a-SiO2 (4.1 OH/nm²), band of the antisymmetric C-H stretch of CH3 bonded to C (4 modes per cell) at the reacting site after the step O-H* + SiMe3(NEt2) → O-SiMe2(NEt2)* + CH4, A_cell = 1.5 nm² by rev-vdW-DF2 (remark: one small patch, and a learned potential made the glass; the product may have lower forms) → ⟨d⟩ of the stretching bonds 1.101 Å
H/Si(001)-(2×1) (fully covered apart from the reacting sites), band of the Si-Si stretch of SiH3 bonded to Si (mixed with the motion of the slab's own bonds; one mode per cell) at the reacting site after the step Si2H6(g) → SiH3* + SiH3* (at the two atoms of one dimer (bare Si and bare C)), A_cell = 2.4 nm² by rev-vdW-DF2 (remark: the product may have lower forms) → ⟨d⟩ of the stretching bonds 2.353 Å
bare (100) facet of TiN, band of the Ti-N stretch of N bonded to Hf and five Ti (mixed with the motion of the slab's own bonds; one mode per cell) at the reacting site after the step HfCl4 → HfCl3* + Cl*, A_cell = 1.2 nm² by DFT (PBEsol) (remark: the product may have lower forms) → ⟨d⟩ of the stretching bonds 2.213 Å
hydroxylated m-HfO2(-111) with 2.3 terminal and 2.3 bridging OH groups per nm², band of the Hf-N stretch of NH bonded to C and Hf (mixed with the skeletal bend at CH bonded to two C; bend of NH bonded to C and Hf; the higher in wavenumber of 2 such; one mode per cell) at the reacting site after the step OH* + aniline → NHPh* + H2O, A_cell = 1.3 nm² by r2SCAN+rVV10 (remark: the product may have lower forms) → ⟨d⟩ of the stretching bonds 2.137 Å, bond-projected interatomic force constant in Cartesian coordinates 9.2 eV/Å², fraction of the band's vibrational character from the assigned motion 26 %
β-Si3N4(0001) functionalized with NH2 at 6.0/nm² and NH at 6.0/nm², band of the symmetric N-H stretch of NH2 bonded to Hf (2 modes per cell) at the reacting site after the step N-Hf(NH2)(NMe2)2* + NH3 → N-Hf(NH2)2(NMe2)* + HNMe2 (earlier: Hf(NMe2)4 binds at N-H and loses NMe2 as HNMe2, then NH3 replaces the grafted group's NMe2 with NH2, releasing HNMe2), A_cell = 1.5 nm² by DFT (PBEsol) (remark: another conformer than in r2SCAN+rVV10; the product may have lower forms) → ⟨d⟩ of the stretching bonds 1.022 Å
amorphous InGaZnO4 with 6.9 OH per nm², band of the O-H stretch of hydrogen-bonded OH bonded to Ga and In (one mode per cell) at the reacting site before the step O-H* + HfCl4 → O-HfCl3* + HCl, 1.2 nm² cell by DFT (PBEsol) (remark: one small patch, and a learned potential made the glass) → ⟨d⟩ of the stretching bonds 1.003 Å
Ru(0001) with 0.25 ML of O in hcp hollows, (2×2), band of the antisymmetric N-C stretch of CH3 bonded to N (the higher in wavenumber of 2 such; 2 modes per cell) at the reacting site after the step Ti(NMe2)4 → Ti(NMe2)3* + NMe2*, A_cell = 1.0 nm² by DFT (PBEsol) (remark: the product may have lower forms) → ⟨d⟩ of the stretching bonds 1.438 Å
pristine Ir(111), band of the symmetric Ir-C stretch of C bonded to three Ir and O (mixed with the skeletal bend at Ir bonded to C and 9 Ir; skeletal bend at Ir bonded to C, Co and 9 Ir; one mode per cell) at the reacting site after the step CoCp(CO)2 → Co(C5H5)(CO)* + CO*, A_cell = 1.0 nm² by r2SCAN+rVV10 (remark: the product may have lower forms) → ⟨d⟩ of the stretching bonds 2.105 Å, bond-projected interatomic force constant in Cartesian coordinates 2.3 eV/Å², fraction of the band's vibrational character from the assigned motion 22 %
hydroxylated α-Al2O3(0001) slab bearing 15.3 bridging OH per square nanometer of surface, band of the O-H stretch of hydrogen-bonded OH bonded to two Al and Ru (one mode per cell) at the reacting site after the step Ru(dmbd)(CO)3 → Ru(dmbd)(CO)2* + CO (dmbd = 2,3-dimethylbutadiene), A_cell = 1.4 nm² by rev-vdW-DF2 (remark: the product may have lower forms) → ⟨d⟩ of the stretching bonds 0.996 Å
pristine Mo(110), band of the Mo-B stretch of B bonded to two Cl and three Mo (mixed with the B-Cl stretch of Cl bonded to B and two Mo; one mode per cell) at the reacting site after the step BCl3 → BCl2* + Cl*, A_cell = 1.1 nm² by rev-vdW-DF2 (remark: the product may have lower forms) → ⟨d⟩ of the stretching bonds 2.407 Å
Ge(110) covered with hydrogen except at the reacting site, band of the Ge-H stretch of GeH bonded to three Ge (one mode per cell) beside the reacting site before the step AsH3(g) → AsH2* + H* (at two bonded surface atoms (bare Ge and bare Ge)), A_cell = 1.4 nm² by rev-vdW-DF2 → ⟨d⟩ of the stretching bonds 1.566 Å